## TaAlN2 (P3m1), (11-20) surface, 9.3 Å film
HSE results
remark: doubtful
calculated smallest direct gap: 0.866 eV